We ran r2SCAN-D4//ωB97X-D3(BJ) on dissociative electron capture by gaseous Ir(O)H to give IrO⁻ and atomic hydrogen (remark: not checked against measurements) and found that its thermochemical onset at 0 K is 1.11 eV.

We ran r2SCAN ΔSCF on r2SCAN+rVV10 geometries on an I atom (in H2ISi; bonded to Si) of reacted SiH2I2 (split into H2ISi (on O) and I (on Zn)) on bare amorphous InGaZnO4 (coverage 0.86 per nm²) (remark: its lab check passed, but had no case like this; one small patch, and a learned potential made the glass; other products may be lower) and found that its I 3d5/2 XPS peak position on a binding-energy scale zeroed at the adsorbate-free surface's vacuum level and calibrated with one measured line is 625.91 eV.

When Mo(321) with adsorbed BH2I is calculated with detailed balance with unit sticking on RPBE//rev-vdW-DF2 (remark: the same calculation in rev-vdW-DF2 missed its lab check on binding energies), the log10 of the desorption rate constant in s⁻¹ at 200 °C is -7.8, the log10 of the desorption rate constant in s⁻¹ at 300 °C is -3.6 and the log10 of the desorption rate constant in s⁻¹ at 400 °C is -0.6.

We ran r2SCAN-D4//ωB97X-D3(BJ) on gas-phase ligand exchange between SiH2Cl2 and AlI3 to form SiH2ClI and AlClI2 (remark: not checked against measurements) and found that its enthalpy change of the reaction at 298 K is 5.6 kJ mol⁻¹.

We ran DFT-PBEsol on Cu2YGe2 (space group I4/mmm) (r²SCAN geometry) and found that its ρ₀λ product along a (constant mean free path approximation) is 17.9 ×10⁻¹⁶ Ω m², its ρλ along the c axis at constant λ is 15.2 ×10⁻¹⁶ Ω m² and its ρλ product (constant mean free path, from the direction-averaged conductivity) is 16.9 ×10⁻¹⁶ Ω m².

We ran ωB97M-V//ωB97X-D3(BJ) on the LuH⁺ + H dissociation pathway of isolated LuH2⁺ (remark: not checked against measurements) and found that its reaction energy for dissociation at 0 K is 2.62 eV.

When dissociative electron capture by gaseous VO2Cl to give VO2⁻ and atomic chlorine is calculated with B2GP-PLYP-D3(BJ)//ωB97X-D3(BJ) (remark: not checked against measurements), the thermochemical onset at 0 K is 3.06 eV.

We ran transition-state theory on PBE0-D3(BJ) with Lindemann falloff on the gas-phase reaction AlH2F → AlH + HF (remark: the same calculation in ωB97M-V missed its lab check on main-group rates) and found that its log10 k (s⁻¹) at 300 °C in 100 Pa N2 is -17.2.

When the reaction SiHCl2* → SiHCl* + Cl* (decomposition of an adsorbed fragment; the group's Cl moves to a surface Ge atom that is three or more bonds from its site, and its Si atom bonds to a surface Ge atom that is two bonds from its site) at the two atoms of one dimer (Ge-SiHCl2 and Ge-H) on otherwise clean Si(001)-2×1, with its top layer of Ge (2.36 nm² cell) is calculated with transition-state theory on rev-vdW-DF2//r2SCAN+rVV10 (remark: r2SCAN+rVV10 missed its lab check on barriers; a state with two lone dangling bonds may have a lower, spin-polarized form), the log10 k (k in s⁻¹) at 400 °C is 6.5, the log10 k (k in s⁻¹) at 600 °C is 7.9, the log10 k (k in s⁻¹) at 800 °C is 8.7 and the log10 k (k in s⁻¹) at 1000 °C is 9.3.

When the gas-phase dissociative electron attachment e⁻ + S(OH)(OiPr) → S(OiPr)⁻ + OH is calculated with PBE0-D3(BJ)//ωB97X-D3(BJ) (remark: not checked against measurements), the thermochemical onset at 0 K is 1.48 eV.

When the elementary step CH3CH* + O* → CH3C* + OH* on W(110) is calculated with rev-vdW-DF2 (remark: not checked against measurements), the surface reaction energy ΔE, each adsorbate in its own cell is 0.35 eV.

We ran DFT-PBEsol on polar orthorhombic (Pca21) Hf0.5Zr0.5O2 with Y on 12.5% of the cation sites and compensating vacancies on 3.12% of the O sites (stress-free, one quasi-random Hf14Zr14Y4O62 cell, single domain, axis 1 the long one and 3 along the polarization as counted from fluorite) (remark: not checked against measurements) and found that its piezoelectric strain constant d31 is 3.3 pm/V, its piezoelectric strain constant d32 is -3.6 pm/V, its piezoelectric strain constant d15 is 4.7 pm/V and its piezoelectric strain constant d24 is 11.6 pm/V.

We ran DFT-HSE06 on the Ta(Si) defect in GeSi3 (space group P-4m2) (chemically ordered alloy, 2g lattice site, coordination shell of 2 Si and 2 Ge with mean radius 2.38 Å) and found that its minimum Ta–Si interatomic distance in charge state +1 is 2.47 Å, its distance of the Ta atom from the lattice site, charge +1 is 0.84 Å, its minimum Ta–Si interatomic distance in charge state 0 is 2.51 Å and its distance of the Ta atom from the lattice site, charge 0 is 0.02 Å.

We ran rev-vdW-DF2 on Ni_S defect in a free-standing 2H-WS2 monolayer (remark: such values missed their lab check) and found that its charge-state transition level (-1/0) referenced to the VBM is 1.88 eV, its charge-state transition level (-1/0) under the CBM is -0.02 eV and its CTL (0/-1) w.r.t. vacuum is -4.05 eV.

When the Er(Zr) defect in zircon (ZrSiO4) is calculated with r2SCAN with HSE06 band edges (remark: a further charge may be stable; this method missed its lab check), the highest thermodynamically stable charge state is 0.00 e and the lowest stable charge state q is -1 e.

We ran r2SCAN+rVV10 on a 5-layer stack of MoS2 in AbA BcB CbC BaB AcA stacking (bottom-up stacking notation, uppercase anions) (remark: not checked against measurements) and found that its interlayer binding energy per van der Waals gap is 22.19 meV/Å², its electrostatic potential jump from the vacuum below to the vacuum above is -167.9 mV and its out-of-plane 2D polarization (positive upward) is -1.487 pC/m.